Computed values

At the r2SCAN meta-GGA level, a (11-20) surface slab of Zr-Au-Ga compound ZrAuGa (about 9 Å thick, with Ag for the outermost Au) shows an electron work function of 4.43 eV. At the r²SCAN+SOC level, the (010) surface of ZrInSb2 (space group Amm2) (7.9 Å film) shows a specific surface energy of 0.82 J m⁻². At the PET-MAD-S 1.6 (machine-learned potential) level, a neutral zirconium-site vacancy (site 2 of 3) in zirconium titanium nickel silicide Zr3Ti4NiSi8 (space group Pm, No. 6) (32-atom cell, from the pure elements) shows an E_f of 3.71 eV. Experimentally, undoped CdAs2 (I4122) has a band gap of 1.0 eV (298 K). According to r²SCAN+rVV10, a neutral cadmium-site vacancy in cadmium arsenide CdAs2 (space group Pna21, No. 33) (24-atom cell) has a theoretical largest Eg near the Fermi energy of 1.091 eV and a theoretical occupied-unoccupied gap of 0.000 eV.